First-principles data

Calculations on orthorhombic La3YbO4Se3 (Amm2, no. 38) with HSE06 hybrid DFT yield a largest sphere-integrated Yb moment magnitude of 0.98 Bohr magnetons.
Calculations on triclinic Cu2Mn3Cr(PO4)6 (P1, no. 1) with HSE06 hybrid DFT yield a largest sphere-integrated Mn moment magnitude of 3.27 Bohr magnetons, a largest sphere-integrated Cr moment magnitude of 2.41 Bohr magnetons and a largest sphere-integrated Cu moment magnitude of 0.81 Bohr magnetons.
Calculations on GaMo4Se8 (R3m) with HSE06 hybrid DFT yield a largest sphere-integrated Mo moment magnitude of 0.21 Bohr magnetons.
With HSE06 hybrid DFT, we obtain for monoclinic RbTl2MoF6 (P2_1/c, no. 14) a largest sphere-integrated Mo moment magnitude of 1.76 Bohr magnetons.
With HSE06 hybrid DFT, we obtain for K3Sr2MoO6 (C2/m) a largest sphere-integrated Mo moment magnitude of 0.53 Bohr magnetons.
Calculations on monoclinic VBrCl3 (P2_1/m, no. 11) with HSE06 hybrid DFT yield a largest sphere-integrated V moment magnitude of 0.89 Bohr magnetons.
Calculations on monoclinic Rb2CeCu3F12 (Cm, no. 8) with HSE06 hybrid DFT yield a largest sphere-integrated Cu moment magnitude of 0.82 Bohr magnetons.
Calculations on Sr3Hf2VO9 (C2/m) with HSE06 hybrid DFT yield a largest sphere-integrated V moment magnitude of 0.77 Bohr magnetons.
Calculations on orthorhombic MnVO4 (Cmcm, no. 63) with HSE06 hybrid DFT yield a largest sphere-integrated Mn moment magnitude of 3.28 Bohr magnetons.
Calculations on tetragonal MgNiPdF6 (P4_2nm, no. 102) with HSE06 hybrid DFT yield a largest sphere-integrated Ni moment magnitude of 1.76 Bohr magnetons and a largest sphere-integrated Pd moment magnitude of 1.46 Bohr magnetons.
Calculations on K2Cu3PdF12 (C2) with HSE06 hybrid DFT yield a largest sphere-integrated Cu moment magnitude of 0.82 Bohr magnetons.
Calculations on monoclinic C28H18Br4CuF2N2O2 (C2, no. 5) with HSE06 hybrid DFT yield a largest sphere-integrated Cu moment magnitude of 0.70 Bohr magnetons.
With HSE06 hybrid DFT, we obtain for orthorhombic Cs2MnV2O6Cl2 (Cmm2, no. 35) a largest sphere-integrated Mn moment magnitude of 4.08 Bohr magnetons.
With HSE06 hybrid DFT, we obtain for NaCuInCl6 (C2) a largest sphere-integrated Cu moment magnitude of 0.69 Bohr magnetons.
Calculations on triclinic SrLa2Co3O9 (P-1, no. 2) with HSE06 hybrid DFT yield a largest sphere-integrated Co moment magnitude of 1.86 Bohr magnetons and a largest sphere-integrated O moment magnitude of 0.12 Bohr magnetons.
Calculations on lead molybdenum sulfide Chevrel phase with HSE06 hybrid DFT yield a largest sphere-integrated Mo moment magnitude of 0.17 Bohr magnetons.